First-principles data

- amorphous Al2O3 film surface with an areal OH density of 7.2/nm², reaction O-H* + MoCl5 → O-MoCl4* + HCl at a full inhibitor layer of pivalic acid (bound by tBuCOOH + OH* → C5H9O2* + H2O; 3.6 per nm²), simulation cell cross-section 1.11 nm²: r²SCAN+rVV10 (remark: not checked against measurements; from a constrained structure, not a true saddle; one patch of a glass that a learned potential made; the slab has a lower form) transition-state level, with the zero of energy at the separated reactants 3.89 eV, barrier height measured from the adsorbed state 4.32 eV, change in transition-state energy on inhibition, inhibited minus uninhibited, most favourable site on each surface 5.21 eV
- amorphous HfO2 film surface with an areal OH density of 6.7/nm², reaction O-H* + Hf(MeCp)2Me(OMe) → O-Hf(MeCp)2(OMe)* + CH4 (Hf(MeCp)2Me(OMe) = methoxo(methyl)bis(methylcyclopentadienyl)hafnium) at a full inhibitor layer of (dimethylamino)trimethylsilane (bound by SiMe3(NMe2) + H* → SiC3H9* + C2H7N; 2.5 per nm²), less one molecule per cell,, simulation cell cross-section 1.19 nm²: HSE06-D3(BJ)//r²SCAN+rVV10 (remark: not checked against measurements; a spectator ligand has slipped on or left its metal; an unconfirmed saddle; one patch of a glass that a learned potential made) transition-state level, with the zero of energy at the separated reactants 0.28 eV, barrier height measured from the adsorbed state 1.67 eV, change in transition-state energy on inhibition, inhibited minus uninhibited, most favourable site on each surface 0.95 eV
- SiO2 (amorphous, ordinary density, from bond switching), reaction Si-O + NH3 → Si-NH2 + H-O of one molecule with one Si-O bond, site selected for a low-lying product state, Si–O distance 1.64 Å, first shell of 4 O for the attacked Si and 2 Si for the leaving O, Si–O–Si = 143°: r²SCAN on r²SCAN+rVV10 geometries (remark: barely checked against measurements; the glass is a bond-switching model; probably about 0.2 eV too low, to judge by coupled cluster on molecules) ETS (vs. free gas + empty glass) 0.91 eV, E_act with respect to the molecule's most favorable state next to the bond 1.15 eV
- TiN (100), bare, reaction Ru(tmm)(CO)3 → Ru(tmm)(CO)2* + CO* (Ru(tmm)(CO)3 = tricarbonyl(trimethylenemethane)ruthenium) at a full inhibitor layer of butanethiol (bound by BuSH → C4H9S* + ½ H2; 5.6 per nm²), less one molecule per cell,, simulation cell cross-section 1.78 nm²: r²SCAN+rVV10 (remark: not checked against measurements; a structure isn't fully relaxed; from a constrained structure, not a true saddle; the inhibitors move aside, over an unknown barrier; the reference layer relaxed to a lower form; the true top may be higher) transition-state level, with the zero of energy at the separated reactants 2.19 eV, barrier height measured from the adsorbed state 2.64 eV, change in transition-state energy on inhibition, inhibited minus uninhibited, most favourable site on each surface 2.96 eV
- clean W(110), reaction Ru(acac)2(CO)2 → Ru(acac)(CO)2* + acac* (Ru(acac)2(CO)2 = bis(acetylacetonato)dicarbonylruthenium), simulation cell cross-section 1.48 nm²: r²SCAN+rVV10 (remark: this method missed its lab check on barriers; crowded by its periodic images; the saddle covers only part of the step) transition-state level, with the zero of energy at the separated reactants -5.97 eV
- amorphous Si3N4 with 4.3 NH2 and 4.3 NH per nm², reaction N-H* + WCl5 → N-WCl4* + HCl at a full inhibitor layer of acetic acid (bound by AcOH + NH2* → C2H3O2* + NH3; 4.3 per nm²), 1.16 nm² cell: r²SCAN+rVV10 (remark: not checked against measurements; its edge-sharing tetrahedra may be unusually reactive; one patch of a glass that a learned potential made; the slab has a lower form) transition-state level, with the zero of energy at the separated reactants 0.66 eV, barrier height measured from the adsorbed state 1.69 eV, change in transition-state energy on inhibition, inhibited minus uninhibited, most favourable site on each surface 2.10 eV, energy of the adsorbed products relative to the separated reactants -0.72 eV, reaction energy from the separated reactants to the separated products -0.16 eV
- clean Ru(0001), reaction HfCp(NMe2)3 → Hf(C5H5)(NMe2)2* + NMe2* (HfCp(NMe2)3 = (cyclopentadienyl)tris(dimethylamido)hafnium) at a full inhibitor layer of butylamine (bound by BuNH2 → C4H10N* + ½ H2; 2.5 per nm²), simulation cell cross-section 1.57 nm²: rev-vdW-DF2//r²SCAN+rVV10 (remark: not checked against measurements; an unconfirmed saddle; the inhibitors move aside, over an unknown barrier) transition-state level, with the zero of energy at the separated reactants 1.71 eV, barrier height measured from the adsorbed state 2.44 eV, change in transition-state energy on inhibition, inhibited minus uninhibited, most favourable site on each surface 3.48 eV
- clean Cu(111), reaction C4H10O3P* + H2O → BuPO3H2 + OH* at a full inhibitor layer of butylphosphonic acid (bound by BuPO3H2 → PC4H10O3* + ½ H2; 5.4 per nm²), simulation cell cross-section 1.48 nm²: optB88-vdW//r²SCAN+rVV10 (remark: r2SCAN+rVV10 missed its lab check on layers' densities and losses; other bonds change too) transition-state level, with the zero of energy at the separated reactants 0.71 eV, energy of the adsorbed products relative to the separated reactants 0.27 eV, reaction energy from the separated reactants to the separated products 1.90 eV, desorption energy E_des of the gas-phase product 1.63 eV
- H-terminated Si(100)-(2×1), one H per surface dimer atom, reaction Si-H* + Mo(C6H6)2 → Si-Mo(C6H6)(C6H6·H)*, simulation cell cross-section 1.18 nm²: HSE06-D3(BJ)//r²SCAN+rVV10 (remark: r2SCAN+rVV10 missed its lab check on barriers; a lower path may exist; a structure isn't fully relaxed) transition-state level, with the zero of energy at the separated reactants 1.45 eV
- clean Mo(110), reaction MoCl5 → MoCl4* + Cl* at a full inhibitor layer of methanesulfonic acid (bound by MeSO3H → CH3SO3* + ½ H2; 5.9 per nm²), simulation cell cross-section 1.54 nm²: optB88-vdW//r²SCAN+rVV10 (remark: not checked against measurements; the inhibitors move aside, over an unknown barrier) transition-state level, with the zero of energy at the separated reactants 1.49 eV, energy of the adsorbed products relative to the separated reactants 0.44 eV
- Cu2O(100) with a bridging OH density of 5.6 nm⁻², as a model of the native oxide on Cu, reaction O-H* + Ru(tmm)(CO)3 → O-Ru(CO)3(tmm·H)* (Ru(tmm)(CO)3 = tricarbonyl(trimethylenemethane)ruthenium) at a full inhibitor layer of bis(dimethylamino)dimethylsilane (bound by SiMe2(NMe2)2 + H* → SiC4H12N* + C2H7N; 1.4 per nm²), less one molecule per cell,, simulation cell cross-section 1.43 nm²: optB88-vdW//r²SCAN+rVV10 (remark: not checked against measurements) transition-state level, with the zero of energy at the separated reactants 0.04 eV, barrier height measured from the adsorbed state 0.86 eV, change in transition-state energy on inhibition, inhibited minus uninhibited, most favourable site on each surface -0.12 eV, energy of the adsorbed products relative to the separated reactants -0.51 eV
- amorphous Ta2O5 with 4.7 OH per nm², reaction O-H* + Hf(NMe2)4 → O-Hf(NMe2)3* + HNMe2 (Hf(NMe2)4 = tetrakis(dimethylamido)hafnium) at a full inhibitor layer of aniline (bound by aniline + OH* → C6H6N* + H2O; 3.9 per nm²), less one molecule per cell,, 1.27 nm² cell: rev-vdW-DF2//r²SCAN+rVV10 (remark: not checked against measurements; from a constrained structure, not a true saddle; one patch of a glass that a learned potential made; the slab has a lower form; the top may be a constrained point on the way into the layer) transition-state level, with the zero of energy at the separated reactants -0.57 eV